Calculated properties

Li2Ga2W3TeO16 in P2 by r²SCAN → clamped-ion permittivity ε∞ computed with the r2SCAN functional 4.41
CsBaSr2Mg7Al9N16 in P1 by r²SCAN → clamped-ion permittivity ε∞ computed with the r2SCAN functional 4.86